According to r2SCAN+U, Tl2Ni(SeO4)2·6H2O (space group P21/c) has a sizes of spin moments (with spin-orbit coupling, Ni) of 1.73 μB and a net spin moment (with spin-orbit coupling) of 2.00 μB per formula unit.